First-principles data

We ran r2SCAN on Al in Fm-3m (under a constant hydrostatic pressure of 8 GPa, in tension along [111], other stresses relaxed, stress and strain counted from the hydrostatic state) and found that its stiffness of the softest long-wavelength acoustic mode at a tensile strain of 15% is 10.6 GPa and its stiffness of the softest long-wavelength acoustic mode at a tensile strain of 17.5% is 4.2 GPa.
When an extra Al atom in amorphous Ta39Al14N47 (relaxed from the largest voids, mean over sites) is calculated with r2SCAN (remark: a learned potential made the glass), the Bader effective charge of Al at the easiest hop's saddle, positive for electron loss is 2.11 e, the volume enclosed by the zero-flux surfaces around Al at the lowest-barrier hop's saddle point is 6.2 Å3, the magnetic moment of Al at the saddle point of the jump with the lowest migration barrier is 0.0 Bohr magnetons and the nearest-neighbor distance of Al at the saddle point of the lowest-barrier hop is 1.86 Å.